compound; case; method; remark; result
pristine Cu(111); "reaction RuO4 → RuO3* + O* at a full inhibitor layer of methanethiol (bound by MeSH → CH3S* + ½ H2; 6.1 per nm²), less one molecule per cell,, 1.48 nm² supercell"; r2SCAN+rVV10; "an unconfirmed saddle; the inhibitors move aside, over an unknown barrier"; "dTS(Ru–O), reacting atoms 2.12 Å; dTS(Ru–Cu), reacting atoms 2.64 Å; dTS(O–Cu), reacting atoms 2.02 Å"
amorphous SiO2 with 4.1 OH per nm²; "reaction Ru(tmm)(CO)3 → Ru(tmm)(CO)2* + CO (Ru(tmm)(CO)3 = tricarbonyl(trimethylenemethane)ruthenium) at a full inhibitor layer of CF3COOH (bound by CF3COOH + OH* → C2O2F3* + H2O; 3.4 per nm²), less one molecule per cell,, 1.45 nm² cell"; r2SCAN+rVV10; "an unconfirmed saddle; one patch of a glass that a learned potential made; the slab has a lower form"; "dTS(Ru–O), reacting atoms 2.84 Å; dTS(Ru–C), reacting atoms 2.82 Å"
Cu2O(100) with 5.6 bridging OH per nm² (a model of copper's native oxide); "reaction [C5H7O2]* + Ru(tmm)(CO)3 → [C5H7O2]Ru(tmm)(CO)2* + CO (Ru(tmm)(CO)3 = tricarbonyl(trimethylenemethane)ruthenium) at a full inhibitor layer of acetylacetone (enol) (bound by Hacac + OH* → C5H7O2* + H2O; 2.8 per nm²), less one molecule per cell,, 1.43 nm² cell"; r2SCAN+rVV10; an unconfirmed saddle; "dTS(Ru–O), reacting atoms 2.70 Å; dTS(Ru–C), reacting atoms 2.78 Å"
a-Si3N4 with 4.3 NH2/nm² and 4.3 NH/nm²; "reaction [C11H19O2]* + Ru(tmm)(CO)3 → [C11H19O2]Ru(tmm)(CO)2* + CO (Ru(tmm)(CO)3 = tricarbonyl(trimethylenemethane)ruthenium) at a full inhibitor layer of 2,2,6,6-tetramethyl-3,5-heptanedione (enol) (bound by Hthd + NH2* → C11H19O2* + NH3; 1.7 per nm²), less one molecule per cell,, 1.16 nm² supercell"; r2SCAN+rVV10; "an unconfirmed saddle; one patch of a glass that a learned potential made; the reference layer relaxed to a lower form; the slab has a lower form"; "dTS(Ru–O), reacting atoms 2.70 Å; dTS(Ru–C), reacting atoms 2.79 Å"
clean TiN(100) surface; "reaction RuO4 → RuO3* + O* at a full inhibitor layer of HCOOH (bound by HCOOH → CHO2* + ½ H2; 5.6 per nm²), 1.78 nm² supercell"; r2SCAN+rVV10; its electronic state is in doubt; "dTS(Ru–O), reacting atoms 2.63 Å; dTS(O–Ti), reacting atoms 1.84 Å"
pristine Ru(0001); "reaction RuO4 → RuO3* + O* at a full inhibitor layer of ethanethiol (bound by EtSH → C2H5S* + ½ H2; 6.3 per nm²), less one molecule per cell,, 1.57 nm² supercell"; r2SCAN+rVV10; "an unconfirmed saddle; the inhibitors move aside, over an unknown barrier"; "reacting Ru-O distance at the transition state (shorter of two) 1.86 Å; longer of the two reacting Ru-O distances at the TS 2.70 Å; transition-state Ru–Ru distance between the reacting atoms 3.02 Å"
amorphous TiO2 film surface with an areal OH density of 4.1/nm²; "reaction [C4H11O3P]* + Ru(tmm)(CO)3 → [C4H11O3P]Ru(tmm)(CO)2* + CO (Ru(tmm)(CO)3 = tricarbonyl(trimethylenemethane)ruthenium) at a full inhibitor layer of butylphosphonic acid (bound by BuPO3H2 + OH* → PC4H10O3* + H2O; 3.4 per nm²), 1.46 nm² supercell"; r2SCAN+rVV10; "an unconfirmed saddle; one patch of a glass that a learned potential made"; "dTS(Ru–O), reacting atoms 2.76 Å; dTS(Ru–C), reacting atoms 2.86 Å"